Computed values

Task: estimate the DFT (PBE) result for Ag substituting for Pd in Pt3PdSi4 (Pm) (1 in 4).
Answer: a 5.661 Å, b-axis length 3.618 Å, c-axis lattice parameter 6.029 Å, mean dopant–neighbour distance over the 10 closest atoms 2.735 Å and atomic volume change ΔΩ/Ω<sub>0</sub> 0.851 %